Formula, Space group, Case, Theory, Remark, Result
ScYRb2Te4, P2/m, Rb_Y defect, r²SCAN+rVV10 with HSE06 band edges, further charges may be stable, (1−/2−) CTL above the VBM 0.32 eV; (1−/2−) CTL below the CBM 1.44 eV
Al5Bi3O12, Ia-3d, N_O defect, r²SCAN with HSE06 band edges, further charges may be stable, (0/1−) CTL above the VBM 1.11 eV; (0/1−) CTL below the CBM 3.25 eV
ZnCd2Se2S, Cmc2_1, Fe_Zn defect, r²SCAN+rVV10 with HSE06 band edges, -, (1+/0) CTL above the VBM 0.93 eV; (1+/0) CTL below the CBM 1.09 eV
Cd2HgS3, Cc, "S_Cd defect, Wyckoff position 4a (0.0, 0.25, 0.5)", HSE, further charges may be stable, (2+/1+) CTL above the VBM 0.16 eV; (2+/1+) CTL below the CBM 1.36 eV; (1+/0) CTL above the VBM 0.79 eV; (1+/0) CTL below the CBM 0.74 eV
Cu2HgSnTe2Se2, C2, Cu vacancy, r²SCAN+rVV10 with HSE06 band edges, -, (0/1−) CTL above the VBM 0.04 eV; (0/1−) CTL below the CBM 0.33 eV
brannerite-type zinc metavanadate, C2/m, "v_O defect, Wyckoff position 4i (0.31, 0, 0.43)", r²SCAN with HSE06 band edges, further charges may be stable, (2+/1+) CTL above the VBM 2.21 eV; (2+/1+) CTL below the CBM 1.60 eV
AlGa3N4, Pm, "V_Ga defect, Wyckoff position 1a (0.5, 0, 0.67)", r²SCAN with HSE06 band edges, -, (0/1−) CTL above the VBM 1.67 eV; (0/1−) CTL below the CBM 2.05 eV; (1−/2−) CTL above the VBM 2.10 eV; (1−/2−) CTL below the CBM 1.62 eV; (2−/3−) CTL above the VBM 2.65 eV; (2−/3−) CTL below the CBM 1.07 eV
ZrCuSiAs-type LaZnAsO, P4/nmm, Al on Zn's site, HSE, -, (1+/0) CTL above the VBM 1.31 eV; (1+/0) CTL below the CBM 0.00 eV
palmierite (potassium lead sulfate), -, "F_O defect, on the 6c site with fractional coordinates (0, 0, 0.33)", HSE, -, (1+/1−) CTL above the VBM 3.21 eV; (1+/1−) CTL below the CBM 2.86 eV
BaSi2O5, Pnma, interstitial O, DD-RSH-CAM, -, (2+/1+) CTL above the VBM 1.94 eV; (2+/1+) CTL below the CBM 7.20 eV; (1+/0) CTL above the VBM 3.09 eV; (1+/0) CTL below the CBM 6.05 eV; (0/1−) CTL above the VBM 4.93 eV; (0/1−) CTL below the CBM 4.21 eV
low quartz (silica), -, N_O-Mg_Si associate, PBE0, Mg_Si–N_O can rearrange into a lower defect, (2+/1+) CTL above the VBM 2.36 eV; (1+/0) CTL above the VBM 2.76 eV; (0/1−) CTL above the VBM 3.88 eV; (1−/2−) CTL above the VBM 5.12 eV
cubic Sc2O3, Ia-3, vacancy of O next to a vacancy of Sc, r²SCAN, -, (1−/2−) CTL above the VBM 3.83 eV; (2−/3−) CTL above the VBM 4.62 eV
InGeTe3, R-3, Br_Te defect, r²SCAN+rVV10 with HSE06 band edges, -, (1+/1−) CTL above the VBM 1.01 eV; (1+/1−) CTL below the CBM 0.14 eV
GaCa6N5, P6_3/mcm, La_Ca defect, HSE, -, (1+/0) CTL above the VBM 1.60 eV; (1+/0) CTL below the CBM 0.03 eV
NaLiB2N2H10, P-1, "C on N's site, site 2i at 0.49 0.22 0.12", r²SCAN with HSE06 band edges, -, (1+/0) CTL above the VBM 3.23 eV; (1+/0) CTL below the CBM 2.33 eV; (0/1−) CTL above the VBM 3.75 eV; (0/1−) CTL below the CBM 1.81 eV
beta-gallium oxide, C2/m, Zr_Ga-F_O associate, PBE0, F_O–Zr_Ga(0) has rearranged away from the named sites; at or just beyond a band edge in HSE06, (2+/0) CTL above the VBM 4.59 eV; (2+/0) CTL below the CBM 0.31 eV